Task: estimate the DFT (r2SCAN) result for the (010) surface of CuGaSeS [Cc] (ending in Cu over GaSeS, from the bulk band edges).
Answer: electron affinity 4.29 eV

Q: What does DFT (r2SCAN) give for the (103) surface of UMn2Ge2 [I4/mmm] (ending in Mn over Ge)?
A: The electron work function is 3.90 eV.